{"formula": "molybdenum (Mo)", "sg": "Im3̄m", "case": "interstitial H paired with W substituting for Mo, 108-site supercell, pair separation 3.62 Å, 1 common host neighbor, H coordinated by 4 Mo", "xc": "r2SCAN", "nearest H–Mo separation [angstrom]": 1.83}